Computed values

Compound	System	Functional	Remark	Result
a shorted capacitor of wurtzite Al0.67Sc0.33N (0001) between Pt(111) electrodes	8 cation planes thick, ordered alloy with zigzag chains of the rarer cation, at -2% biaxial strain, fcc Pt strained to fit the film, abrupt single-domain model	TASK on r2SCAN+rVV10 geometries	not checked against measurements	E⊥ in the film (normal to the film plane, negative if opposing P) 2.4 MV/cm
ligand dissociation step on Rh(111) (BHOC(CF3)(CHC(CF3)(O))* → hfac* + BH*)	hfac: hexafluoroacetylacetonate	RPBE//rev-vdW-DF2	-	energy barrier for the surface reaction from the adsorbed initial state 1.38 eV
gaseous SiMeF3⁺	doublet, cation of: trifluoro(methyl)silane	ωB97X-D3(BJ)	-	distance between Si and C 2.156 Å; centre-to-ligand Si–F distance 1.543 Å; C–Si–F valence angle 101 degrees; angle F-Si-F 117 degrees
reaction AlH(CH3)2Cl* + CoCl* → Al(CH3)2Cl* + CoHCl* on the Al/Co-terminated CoAl(110) surface	-	rev-vdW-DF2	this method missed its lab check; the program warned about an electronic state; the path may rise further; only an estimate, as no saddle converged	reaction barrier referenced to the separately adsorbed reactants 0.71 eV
methylated amorphous SiO2 (a model of SiOCH), with 2.8 Si-CH3 and 1.4 OH per nm², carrying the product of O-H* + Ru(dmbd)(CO)3 → O-Ru(CO)3(dmbd·H)*	H2 adsorbed, 1.45 nm² cell	ωB97M-V//r2SCAN+rVV10	not checked against measurements; one patch of a glass that a learned potential made; the slab may have a lower form	non-dissociative adsorption energy (negative if bound) -0.08 eV
N vacancy near the interface of SiO2 on the polar faces of GaN	5.9 Å into the GaN from interface 2, the N face, (000-1), of GaN against SiO2, at a site bonded to 4 Ga	hybrid DFT (HSE06)	one site in one model; this method missed its lab check	defect level (0/-1) above EV of a-SiO2 4.18 eV; EC − Et (0/-1, a-SiO2) 3.29 eV
Br2(ads) on clean Co(0001)	coverage 1.19 per nm², reacted: split into 2 × Br (on Co), 1 Br-Br bond opened	RPBE	the same calculation in r2SCAN+rVV10 missed its lab check	ΔE_ads, reactive, from the gas phase (exothermic < 0) -3.55 eV
low-density a-InGaZnO4 model with ρ = 4.75 g·cm⁻³	O atom (bonded to 2 Ga and 1 Zn; 2.89 Å from the defect) at an O vacancy holding one H (charge +1; as H on metal; the missing O was bonded to 1 In, 2 Ga and 1 Zn; nearest metals Ga at 1.9 Å, Ga at 2.2 Å, In at 2.3 Å, Zn at 2.5 Å and Ga at 3.0 Å)	DFT (r2SCAN)	not checked against measurements; a learned potential made the glass; without the cell's charged background, about 0.2 eV higher per unit of positive charge; with the core hole its sign may differ	O 1s binding energy shift in the initial-state approximation, relative to the O mean in the pristine film 0.33 eV; defect-induced initial-state shift in the O 1s binding energy of the same atom 0.02 eV